DD-PBE0 on HSE06 geometries gives a Cl substitutional on C in 3C-CSi in F4̄3m (3C polytype, charge +2, spin 1/2, about Td symmetry, nucleus: C with 4 Si at 1.88 to 1.89 Å, 3.27 Å from the atom with the most spin, mean of 12 alike) (remark: the cell is far too small for this state) a carbon-13 contact hyperfine coupling of 2.84 MHz, a dipolar ¹³C hyperfine coupling constant T (A∥ = a_iso + 2T) of -0.02 MHz and a spin-up minus spin-down electron count in the atom's Voronoi cell of 0.003 electrons.